{"formula": "NbTaK2O6", "sg": "I4mm", "xc": "WC", "average volume per atom [Å³ per atom]": 12.7}